First-principles data

clean (11-20) AlN, reaction GaH(g) → GaH* (adsorption of a growth species), calculated in a cell of 1.07 square nanometers by r2SCAN+rVV10 -> shortest bond from the adsorbed Ga to the surface's N 2.05 Å, shortest bond from the adsorbed Ga to the surface's Al 2.65 Å, shortest bond from the adsorbed H to the surface's Al 1.75 Å